Calculated properties

Formula  Space group  Case  Method  Remark  Result
TiV4W  F-43m  Cr substituting for W, 1 in 4  BLYP  doubtful: it includes the strain energy of another functional's geometry  substitution energy 1.0 eV
KRuTeO6  P312  -  B1WC  not the ground state  computed widest gap near the Fermi level 1.464 eV; computed gap between filled and empty levels 1.464 eV; largest spin moment on one atom 2.009 μB
Mg2RuH6  Fm-3m  -  PBEsol  -  volume 8 Å³/atom
Ti2Rh4Ni2B(101) surface  I4/mmm  8.8 Å thick layer  r2SCAN  -  density of states within about 0.2 eV of the Fermi level 0.944 states/eV per atom